With r²SCAN+rVV10, we obtain for 1L Al₂SSe₂ (α-In₂Se₃ prototype, bottom→top S-Al-Se-Al-Se) (coherent P reversal, clamped lattice, initial state: fourfold metal bottom, sixfold top, s = path length in all-atom coordinates, polar form = fourfold metal below) (remark: not checked against measurements) an E(s) − E(0) at s = 0.35 Å of 12.4 meV per 5-atom cell, an E(s) − E(0) at s = 0.69 Å of 41.4 meV per 5-atom cell, an E(s) − E(0) at s = 1.05 Å of 75.4 meV per 5-atom cell, an E(s) − E(0) at s = 1.4 Å of 101.9 meV per 5-atom cell, an E(s) − E(0) at s = 1.75 Å of 113.1 meV per 5-atom cell and an E(s) − E(0) at s = 2.12 Å of 113.8 meV per 5-atom cell.